First-principles data

[PBEsol] Cs1 La1 O2 in P63/mmc, No. 194: computed smallest direct gap = 2.880 eV
[PET-OMAD-S (machine-learned potential)] hexagonal zinc monoselenide, +1.2% biaxial strain in the (10-10) plane: energy relative to the unstrained cell = 2.241 meV/atom, mean in-plane stress, positive in tension = 1.316 GPa
[PBE] Al2 B1 Cr3 in P4132, No. 213: lattice constant a = 6.544 Å
[PBE+U] BaSrTi2O6 in Pm, at 6 GPa (remark: doubtful): volume = 12.4 Å³/atom